DFT results

Task: estimate the r²SCAN result for Mo<sub>5</sub>B<sub>2</sub>As [I4/mcm, tetragonal].
Answer: crystallographic density D<sub>x</sub> 9.327 g/cm^3, average nearest-neighbor distance 2.305 angstrom, a 6.052 angstrom, c 11.20 angstrom and mean interatomic distance between arsenic and its 10 nearest neighbouring atoms 2.640 angstrom

Q: What does HSE give for Pb<sub>2</sub>ZrSnO<sub>6</sub> [R3, rhombohedral]?
A: The crystallographic density D<sub>x</sub> is 8.514 g/cm^3, the average nearest-neighbor distance is 2.130 angstrom, the a is 5.815 angstrom, the c is 14.39 angstrom, the mean interatomic distance between tin and its 6 nearest neighbouring atoms is 2.068 angstrom and the mean interatomic distance between zirconium and its 6 nearest neighbouring atoms is 2.096 angstrom.